{"formula": "Ag2 Br6 Te1", "sg": "P2₁/c", "xc": "r2SCAN+rVV10", "net spin moment [Bohr magnetons per atom]": 0.00}